First-principles data

With PBEsol, we obtain for GdH₃ in P6₃/mmc (ε_biax = -1% in the (0001) plane) a D(E) averaged from about 0.2 eV below to about 0.2 eV above E_F of 0.039 states/eV per atom, a near-E_F spin polarization of 31.09 %, a maximum atom-resolved spin moment of 6.798 μ_B, a strain energy per atom of 1.829 meV per atom and an average in-plane normal stress (+ tensile, − compressive) of -2.712 GPa.
Calculations on ZrHf₂TaSi₄ in Pmmm with r2SCAN yield a D(E) averaged from about 0.2 eV below to about 0.2 eV above E_F of 0.455 states/eV per atom.
With WC, we obtain for CrMn₂Ir in Fm3̄m (remark: doubtful) a D(E) averaged from about 0.2 eV below to about 0.2 eV above E_F of 0.681 states/eV per atom, a mean Fermi speed of 2.327 10⁵ m/s, a near-E_F spin polarization of 32.00 % and a maximum atom-resolved spin moment of 3.361 μ_B.
Calculations on Ni₂CuTi₅ in Imm2 with r2SCAN yield a D(E) averaged from about 0.2 eV below to about 0.2 eV above E_F of 1.360 states/eV per atom.